Calculated properties

Formula & Symmetry & Method & Formation energy referenced to the I-42m phases of BaCaTi2O6 and BaCaHf2O6 [meV per atom] \\
\hline
BaCaHfO6Ti & #82 & DFT (LDA) & 5.940 \\